intermediate in the insertion reaction WF6 + GeH2 → W(GeH2F)F5 in the gas phase, singlet spin state, old bonds retained alongside the new by ωB97M-V//ωB97X-D3(BJ) (remark: not checked against measurements) -> enthalpy relative to the separated reactants at 298 K -52.7 kJ/mol
the reactant complex of the gas-phase protolysis Al(CH3CH(CH3)O)(CH3)(OH) + H2O → Al(CH3CH(CH3)O)(OH)2 + CH4, singlet by r2SCAN-D4//ωB97X-D3(BJ) (remark: not checked against measurements) -> enthalpy relative to the separated reactants at 298 K -76.9 kJ/mol
pre-reaction complex of the gas-phase ligand exchange ReCl5 + Al(CH3)3 → Re(CH3)Cl4 + Al(CH3)2Cl, triplet state by r2SCAN-D4//ωB97X-D3(BJ) (remark: not checked against measurements; strong spin-orbit coupling is left out) -> enthalpy relative to the separated reactants at 298 K -34.7 kJ/mol
gas-phase ligand-exchange intermediate (reactants TaBr5 + BCl3, products TaBr4Cl + BBrCl2), singlet spin state, old bonds retained alongside the new by ωB97M-V//ωB97X-D3(BJ) (remark: not checked against measurements) -> enthalpy relative to the separated reactants at 298 K 1.2 kJ/mol